* ordered TaTe₁.₂₅S₀.₇₅, free-standing 2D crystal: revPBE (remark: doubtful: it includes the strain energy of another functional's geometry) energy of mixing from TaS2 and TaTe2 as such sheets -13.57 meV/atom
* Ta₃Te₄S₂, free-standing 2D crystal: PET-MAD-S 1.6 (machine-learned potential) (remark: doubtful: the cell and its end members may not have kept one structure) energy of mixing from TaS2 and TaTe2 as such sheets -7.47 meV/atom